Computed values

r2SCAN run on tetragonal Cs2NbOCl5 (I4mm), neutral chlorine vacancy defect (site 2 of 2), 36-atom cell (remark: doubtful) finished: net spin moment of the cell = 1 μB, largest spin moment on one atom = 0.266 μB
TM run on monoclinic Ga2Al2P3As (Pm), neutral phosphorus vacancy defect (site 3 of 3), 32-atom cell (remark: doubtful) finished: net spin moment of the cell = 0.333 μB, largest spin moment on one atom = 0.070 μB
PBEsol run on cubic cesium cadmium chloride, neutral cadmium vacancy defect, 40-atom cell (remark: doubtful: the moment doesn't fit the electron count, so bands are partly filled on this k-mesh) finished: net spin moment of the cell = 0.739 μB, largest spin moment on one atom = 0.052 μB
r2SCAN run on tetragonal MnPd5Ga (P4/mmm) finished: net spin moment of the cell = 17.53 μB, largest spin moment on one atom = 4.284 μB
r2SCAN run on Mg6TiO8 (Fm-3m), neutral H interstitial, 30-atom cell finished: net spin moment of the cell = 1 μB, largest spin moment on one atom = 0.465 μB
mBEEF run on rhombohedral Ba3Sc4O9 (R-3m), rubidium-for-barium substitution (9-fold site), 16.7% Rb (remark: doubtful: the moment doesn't fit the electron count, so bands are partly filled on this k-mesh) finished: net spin moment of the cell = 0.875 μB, largest spin moment on one atom = 0.136 μB
r2SCAN+D3(BJ) run on thortveitite (scandium disilicate) (C2/m), bismuth-for-silicon substitution, 1 in 8 finished: net spin moment of the cell = 1 μB, largest spin moment on one atom = 0.357 μB
PBEsol run on rhombohedral Sc7CoBr12 (R-3), selenium-for-bromine substitution (site 1 of 2), 4.17% Se finished: net spin moment of the cell = 0.996 μB, largest spin moment on one atom = 0.066 μB
HISS run on Ni7Sn (Fm-3m), neutral Ni-on-Sn antisite, 32-atom cell finished: net spin moment of the cell = 23.25 μB, largest spin moment on one atom = 0.932 μB
HSE12 run on Ta6CoC3S6 (C2/m), neutral S vacancy (site 2 of 2), 32-atom cell finished: net spin moment of the cell = 4.019 μB, largest spin moment on one atom = 1.904 μB
mBJ run on tetragonal GaAl4P4As (I-4), neutral gallium vacancy defect, 40-atom cell finished: net spin moment of the cell = 3 μB, largest spin moment on one atom = 0.312 μB
r2SCAN run on BaCaZnSe3 (Cmcm), neutral Ca vacancy, 36-atom cell (remark: doubtful: the moment doesn't fit the electron count, so bands are partly filled on this k-mesh) finished: net spin moment of the cell = 1.752 μB, largest spin moment on one atom = 0.177 μB
M11 run on orthorhombic Zn2PN3 (Cmc2_1), germanium-for-phosphorus substitution, 1 in 6 (remark: doubtful) finished: net spin moment of the cell = 0.250 μB, largest spin moment on one atom = 0.031 μB
LDA run on α-P3N5 (C2/c), Se substituting for N (site 2 of 3), 1 in 20 (remark: doubtful: the moment doesn't fit the electron count, so bands are partly filled on this k-mesh) finished: net spin moment of the cell = 0.834 μB, largest spin moment on one atom = 0.120 μB
WC run on YAP (yttrium orthoaluminate), palladium-for-aluminum substitution, 25% Pd finished: net spin moment of the cell = 1 μB, largest spin moment on one atom = 0.575 μB
r2SCAN run on cation-ordered wurtzite Zn3WN4, bismuth-for-zinc substitution (site 2 of 2), 1 in 12 finished: net spin moment of the cell = 1 μB, largest spin moment on one atom = 0.128 μB